First-principles data

GGA-PBEsol run on Ca2PbTiO6 (I4/m) finished: E_f = -2.44 eV per atom
r²SCAN run on monoclinic Zr2TiPdSi4 (Pm) finished: E_f = -0.64 eV per atom
PBE+D3(BJ) run on monoclinic ordered SnSe0.75S1.25 (Cm) finished: E_f = -0.46 eV per atom
GGA-PBE run on orthorhombic PdAuSn8 (C222) finished: E_f = -0.15 eV per atom
GGA-PBEsol run on orthorhombic InGaAlAs3 (Imm2) finished: E_f = -0.30 eV per atom
DFT-LDA run on SnPt3S2Se6, ultrathin sheet finished: E_f = -0.32 eV per atom
DFT-LDA run on titanium dioxide(B) (remark: doubtful: it includes the strain energy of another functional's geometry) finished: E_f = -3.37 eV per atom [experiment: TiO2 (phase not stated): formation enthalpy = -944.7 kJ/mol (298 K)]
SevenNet-0 (machine-learned potential) run on monoclinic Ti2CuAl3 (Cm) finished: E_f = -0.39 eV per atom